| crystal | symmetry | functional | result |
|---|---|---|---|
| SrPdGaSi₂ | I4̄m2 | DFT-r2SCAN | unscreened plasma energy of free electrons 4.53 eV; least unscreened plasma energy over polarisations 3.64 eV; lowest plasmon 14.51 eV; sunlight absorbed by an opaque piece 47 %; daylight through a 10 nm film 25 %; width of hyperbolic range 0.00 eV |
| Sr2PdIn3 | P63/mmc | DFT-r2SCAN | unscreened plasma energy of free electrons 3.92 eV; least unscreened plasma energy over polarisations 3.35 eV; lowest plasmon 11.13 eV; plasmonic quality −ε1/ε2 at 633 nm 0.51; sunlight absorbed by an opaque piece 38 %; daylight through a 10 nm film 35 % |
| MgMoPt₂ | P4/mmm | DFT-r2SCAN | unscreened plasma energy of free electrons 5.82 eV; least unscreened plasma energy over polarisations 4.91 eV; lowest plasmon 11.36 eV; plasmonic quality −ε1/ε2 at 633 nm 0.24; sunlight absorbed by an opaque piece 36 %; daylight through a 10 nm film 19 % |
| Ca₂Rh₃CuSn₄ | P4̄m2 | DFT-r2SCAN | unscreened plasma energy of free electrons 4.36 eV; least unscreened plasma energy over polarisations 3.14 eV; lowest plasmon 12.34 eV; plasmonic quality −ε1/ε2 at 633 nm 0.70; sunlight absorbed by an opaque piece 34 %; daylight through a 10 nm film 43 % |